{"compound": "TaTi3O", "space_group": "Pm-3m", "method": "N12", "calculated band gap E_g [eV]": 0.0}
{"compound": "Pt3TeSSe4", "space_group": "P3m1", "system": "+2% biaxial strain in the (0001) plane, other dimensions held", "method": "HSE06+D3(BJ)", "remark": "doubtful: it relaxed to a cell whose proportions differ from the given one's by over 8%", "calculated band gap E_g [eV]": 0.0}
{"compound": "NiPtHfSi2", "space_group": "I-4m2", "method": "HSE06", "calculated band gap E_g [eV]": 0.0}
{"compound": "Ga2In3Sc3N8", "space_group": "P2/m", "system": "+1.2% biaxial strain in the (010) plane", "method": "HSE06", "calculated band gap E_g [eV]": 2.2}
{"compound": "InScLuF7", "space_group": "Amm2", "method": "HISS", "calculated band gap E_g [eV]": 5.3}
{"compound": "CsKClI", "space_group": "R3m", "method": "HSE06", "calculated band gap E_g [eV]": 4.8}
{"compound": "Al2Ga2B3P7", "space_group": "I-4m2", "method": "r2SCAN0+SOC", "calculated band gap E_g [eV]": 2.2}
{"compound": "L12 TiIr3", "space_group": "Pm-3m", "system": "+2% biaxial strain in the (111) plane, other dimensions held", "method": "HSE06", "calculated band gap E_g [eV]": 0.0}